α-cristobalite SiO2(101) surface with a single-silanol density of 4.9 nm⁻², reaction O-H* + Hf(MeCp)2Me(OMe) → O-Hf(MeCp)2(OMe)* + CH4 (Hf(MeCp)2Me(OMe) = methoxo(methyl)bis(methylcyclopentadienyl)hafnium), cell footprint 1.63 nm² by rev-vdW-DF2//r2SCAN+rVV10 (remark: not checked against measurements) -> ΔE_rxn (separated reactants → separated products) -2.27 eV
clean (111) facet of Cu, reaction [C2H3O2]* + CoCp(CO)2 → [C2H3O2]Co(C5H5)(CO)* + CO (CoCp(CO)2 = dicarbonyl(cyclopentadienyl)cobalt) at a full inhibitor layer of acetic acid (bound by AcOH → C2H3O2* + ½ H2; 6.7 per nm²), cell footprint 1.48 nm² by r2SCAN+rVV10 (remark: not checked against measurements) -> reaction energy from the separated reactants to the adsorbed products 1.27 eV, ΔE_rxn (separated reactants → separated products) 1.43 eV
Si(100)(2×1) saturated with one OH/H pair per dimer (all OH on one side of the row), reaction O-H* + HfCp(NMe2)3 → O-Hf(NMe2)3* + CpH (HfCp(NMe2)3 = (cyclopentadienyl)tris(dimethylamido)hafnium), cell footprint 1.18 nm² by HSE06-D3(BJ)//r2SCAN+rVV10 (remark: not checked against measurements) -> reaction energy from the separated reactants to the adsorbed products -0.70 eV, ΔE_rxn (separated reactants → separated products) -0.79 eV, overall reaction energy, separated reactants to separated products (annealed surface) -0.89 eV, energy required to desorb the gaseous product -0.09 eV
amorphous HfO2 with 6.7 OH per 100 Å² of surface, reaction C3H4F3S* + H* → CF3C2H4SH at a full inhibitor layer of CF3C2H4SH (bound by CF3C2H4SH + OH* → C3H4SF3* + H2O; 3.3 per nm²), cell footprint 1.19 nm² by HSE06-D3(BJ)//r2SCAN+rVV10 (remark: r2SCAN+rVV10 missed its lab check on layers' densities and losses; one patch of a glass that a learned potential made) -> energy change of reaction, with the products still adsorbed 1.12 eV, reaction energy after desorption of the gaseous product 2.61 eV, energy required to desorb the gaseous product 1.50 eV
clean (111) facet of Ir, reaction [C5H14NSi]* + MoO2Cl2 → Cl* + [C5H14NSi]MoO2Cl* at a full inhibitor layer of (dimethylamino)trimethylsilane (bound by SiMe3(NMe2) → SiC5H14N* + ½ H2; 1.9 per nm²), cell footprint 1.59 nm² by rev-vdW-DF2//r2SCAN+rVV10 (remark: not checked against measurements) -> reaction energy from the separated reactants to the adsorbed products 0.08 eV
clean (0001) facet of Ru, reaction MoOCl4 → MoOCl3* + Cl*, cell footprint 1.01 nm² by optB88-vdW//r2SCAN+rVV10 (remark: not checked against measurements) -> reaction energy from the separated reactants to the adsorbed products -4.83 eV
Si0.5Ge0.5(100) with OH on the Si end and H on the Ge end of each dimer, placed on alternate sides of the row, reaction O-H* + MoO2Cl2 → O-MoOCl2(OH)*, cell footprint 1.22 nm² by HSE06-D3(BJ)//r2SCAN+rVV10 (remark: not checked against measurements; its electronic state is in doubt; one random arrangement of the alloy) -> reaction energy from the separated reactants to the adsorbed products -0.90 eV
hydroxylated monoclinic ZrO2(-111), with 4.5 bridging OH per nm², carrying the product of O-H* + Ru(PhEt)(Et-chd) → O-Ru(PhEt)(Et-chd·H)*, reaction Ru(PhEt)(Et-chd·H)* + H2 → RuH(PhEt)(Et-chd·H)* + H* (with that H on an atom that held the fragment), 1.33 nm² cell by ωB97M-V//r2SCAN+rVV10 (remark: not checked against measurements; the reference surface relaxed to a lower form; the surface rearranged as it relaxed) -> annealed-surface reaction energy, separated reactants to adsorbed products -0.50 eV
a-MoO3 surface (4.1 OH nm⁻²) representing the native oxide of molybdenum, reaction Ru(EtCp)2 → C14H17Ru* + H* (by C-H scission; Ru(EtCp)2 = bis(ethylcyclopentadienyl)ruthenium) at a full inhibitor layer of ethanol (bound by EtOH + OH* → C2H5O* + H2O; 3.4 per nm²), less one molecule per cell,, cell footprint 1.46 nm² by HSE06-D3(BJ)//r2SCAN+rVV10 (remark: not checked against measurements; one patch of a glass that a learned potential made) -> reaction energy from the separated reactants to the adsorbed products -1.39 eV
amorphous WO3 with 4.1 OH/nm² (model of the native oxide on W), reaction C6H11* + H2O → C6H12O + H* at a full inhibitor layer of 3-hexyne (bound by hexyne + H* → C6H11*; 2.7 per nm²), cell footprint 1.46 nm² by r2SCAN+rVV10 (remark: this method missed its lab check on layers' densities and losses; one patch of a glass that a learned potential made) -> reaction energy from the separated reactants to the adsorbed products -0.04 eV, ΔE_rxn (separated reactants → separated products) 0.35 eV, energy required to desorb the gaseous product 0.39 eV
amorphous Al2O3 with 7.2 OH per 100 Å² of surface, reaction SiMe2(NMe2)2 → SiMe2(NMe2)* + NMe2* (with one of the surface's OH pulled off it and onto the Si in the product's settled form, so that the unit has no bond to the surface; SiMe2(NMe2)2 = bis(dimethylamino)dimethylsilane), cell footprint 1.11 nm² by HSE06-D3(BJ)//r2SCAN+rVV10 (remark: not checked against measurements; a product has no bond to the surface, and might desorb; one patch of a glass that a learned potential made; other bonds change too; the slab has a lower form) -> annealed-surface reaction energy, separated reactants to adsorbed products -1.59 eV
clean (110) facet of W, reaction HfI4 → HfI3* + I* at a full inhibitor layer of aniline (bound by aniline → C6H6N* + ½ H2; 2.7 per nm²), less one molecule per cell,, cell footprint 1.48 nm² by optB88-vdW//r2SCAN+rVV10 (remark: not checked against measurements; other bonds change too) -> reaction energy from the separated reactants to the adsorbed products -2.88 eV
clean (110) facet of Mo, reaction MoCl5 → MoCl4* + Cl* at a full inhibitor layer of (dimethylamino)dimethyl(3,3,3-trifluoropropyl)silane (bound by SiMe2(C2H4CF3)(NMe2) → SiC7H15NF3* + ½ H2; 2.0 per nm²), cell footprint 1.54 nm² by r2SCAN+rVV10 (remark: not checked against measurements; other bonds change too) -> reaction energy from the separated reactants to the adsorbed products -5.72 eV
clean (100)-oriented TiN surface, reaction [C6H5N]H* + WOCl4 → [C6H5N]WOCl3* + HCl at a full inhibitor layer of aniline (bound by aniline → C6H6N* + ½ H2; 4.5 per nm²), less one molecule per cell,, cell footprint 1.78 nm² by r2SCAN+rVV10 (remark: not checked against measurements) -> ΔE_rxn (separated reactants → separated products) -2.58 eV
bare NiAl(110), reaction Hf(MeCp)2Me(OMe) → C14H19HfO* + H* (by C-H scission; Hf(MeCp)2Me(OMe) = methoxo(methyl)bis(methylcyclopentadienyl)hafnium), 0.92 nm² cell by r2SCAN+rVV10 (remark: not checked against measurements) -> reaction energy from the separated reactants to the adsorbed products -1.07 eV
clean (111) facet of Pt, reaction HfCl4 → HfCl3* + Cl* at a full inhibitor layer of butylphosphonic acid (bound by BuPO3H2 → PC4H10O3* + ½ H2; 4.8 per nm²), less one molecule per cell,, cell footprint 1.67 nm² by optB88-vdW//r2SCAN+rVV10 (remark: not checked against measurements; the reference layer relaxed to a lower form) -> reaction energy from the separated reactants to the adsorbed products -2.05 eV